[r2SCAN+rVV10] AlEt3 adsorbed on fluorinated rutile TiO2(110), with 5.2 terminal F and 5.2 bridging F per nm², coverage 0.87 per nm², reacted: split into AlC2H5 (on F and O) and C4H10 (unbound), 2 Al-C bonds opened and 1 C-C bond formed (remark: not checked against measurements; depends on the slab's thickness; counts from the monomer, though the vapour can be largely dimers; the surface is metastable, as it has a lower form; other products may be lower): reactive chemisorption energy, gas-phase reference (negative = exothermic) = -5.22 eV
[r2SCAN+rVV10] CH3CH2SH(ads) on the clean (100) face of TiC, coverage 0.82 per nm², reacted: split into C2H5S (on C and Ti) and H (on C), 1 S-H bond opened (remark: this method missed its lab check; other products may be lower): reactive chemisorption energy, gas-phase reference (negative = exothermic) = -1.66 eV
[HSE06-D3//r2SCAN+rVV10] aniline adsorbed on chlorinated α-Al2O3(0001), with 5.1 terminal Cl and 5.1 bridging OH per nm², coverage 0.73 per nm², reacted: C6H8N (with H from the surface, unbound) (remark: not checked against measurements; other products may be lower): reactive chemisorption energy, gas-phase reference (negative = exothermic) = -1.77 eV
[r2SCAN+rVV10] XeF2 adsorbed on bare GaN(10-10), coverage 1.01 per nm², reacted: split into Xe (unbound) and 2 × F (on Ga), 2 Xe-F bonds opened (remark: not checked against measurements; other products may be lower): reactive chemisorption energy, gas-phase reference (negative = exothermic) = -5.33 eV
[RPBE-D3//r2SCAN+rVV10] SiF4 on the clean bixbyite Y2O3(111) surface, coverage 0.52 per nm², reacted: split into SiF3 (on O and Y) and F (on Y), 1 Si-F bond opened (remark: not checked against measurements; other products may be lower): reactive chemisorption energy, gas-phase reference (negative = exothermic) = -2.54 eV
[RPBE-D3//r2SCAN+rVV10] O3 on the InP(100) 2×2 reconstruction, P-dimer terminated, one H per dimer, coverage 0.72 per nm², reacted: split into O (on In and P) and 2 × O (on P), 2 O-O bonds opened (remark: not checked against measurements; other products may be lower): reactive chemisorption energy, gas-phase reference (negative = exothermic) = -8.58 eV
[r2SCAN+rVV10] MoCl5 on the Ti-ended clean TiN(111) slab, coverage 1.08 per nm², reacted: split into MoCl (on Ti) and 4 × Cl (on Ti), 4 Mo-Cl bonds opened (remark: this method missed its lab check; the slab's magnetism is unchecked; the slab's magnetism is probably much exaggerated; other products may be lower): reactive chemisorption energy, gas-phase reference (negative = exothermic) = -12.14 eV
[rev-vdW-DF2//r2SCAN+rVV10] SiH2I2 adsorbate on dimerized Si0.5Ge0.5(100), 2×1 reconstruction, every dimer atom carrying exactly one Cl, coverage 0.82 per nm², reacted: split into SiH2ClI (with Cl from the surface, unbound) and I (on Ge), 1 I-Si bond opened (remark: not checked against measurements; one random arrangement of the alloy; other products may be lower): reactive chemisorption energy, gas-phase reference (negative = exothermic) = -0.66 eV
[ωB97M-V//r2SCAN+rVV10] MoCl5 adsorbate on a clean AlN(10-10) substrate, coverage 1.08 per nm², reacted: split into MoCl4 (on Al and N) and Cl (on Al), 1 Mo-Cl bond opened (remark: not checked against measurements; other products may be lower): reactive chemisorption energy, gas-phase reference (negative = exothermic) = -7.05 eV
[r2SCAN+rVV10] atomic N adsorbed on α-cristobalite SiO2(101) with 4.9 Si-H per nm², coverage 0.61 per nm², reacted: NH (with H from the surface, on Si) (remark: not checked against measurements; other products may be lower): reactive chemisorption energy, gas-phase reference (negative = exothermic) = -3.71 eV
[ωB97M-V//r2SCAN+rVV10] WCl5 on defective single-layer MoS2 (unsupported), with 1 in 16 S sites of the top S layer vacant, coverage 0.72 per nm², reacted: split into WCl4 (unbound) and Cl (on Mo), 1 W-Cl bond opened (remark: not checked against measurements; other products may be lower): reactive chemisorption energy, gas-phase reference (negative = exothermic) = -1.67 eV
[vdW-DF2] trimethylchlorosilane (TMCS) adsorbed on clean Nb(110), coverage 0.81 per nm², reacted: split into SiC3H9 (on Nb) and Cl (on Nb), 1 Si-Cl bond opened (remark: the same calculation in r2SCAN+rVV10 missed its lab check; other products may be lower): reactive chemisorption energy, gas-phase reference (negative = exothermic) = -1.72 eV